Simulation summary

Compound & Symmetry & Case & Functional & Result \\
\hline
NbIrCo & P63/mmc & +1.2% uniaxial strain along [11-20] & r²SCAN & density of states within about 0.2 eV of the Fermi level 0.745 states/eV per atom; energy relative to the unstrained cell 2.185 meV/atom; uniaxial stress, positive in tension 4.240 GPa \\
CNNb2 & I4_1/amd, tetragonal & - & HISS & density of states within about 0.2 eV of the Fermi level 0.350 states/eV per atom \\
PTi2 & P-62m, hexagonal & - & revTPSS & density of states within about 0.2 eV of the Fermi level 1.028 states/eV per atom \\
Cu5Si & R32, rhombohedral & - & mBEEF & density of states within about 0.2 eV of the Fermi level 0.267 states/eV per atom \\
AlCW2 & P6_3/mmc, hexagonal & -2.25% biaxial strain in the (10-10) plane, other dimensions held & HSE06 & density of states within about 0.2 eV of the Fermi level 0.370 states/eV per atom; energy relative to the unstrained cell 24.97 meV/atom; mean in-plane stress, positive in tension -14.51 GPa \\
CuGe2La2Pd & P-6m2, hexagonal & - & SOGGA & density of states within about 0.2 eV of the Fermi level 0.679 states/eV per atom \\
Hf2Si & I4/mcm, tetragonal & +2.4% biaxial strain in the (001) plane, other dimensions held & SCAN & density of states within about 0.2 eV of the Fermi level 0.351 states/eV per atom \\
MoPtRhTa & Pmmm, orthorhombic & - & HSE12 & density of states within about 0.2 eV of the Fermi level 0.278 states/eV per atom; mean Fermi velocity 10.03 10⁵ m/s \\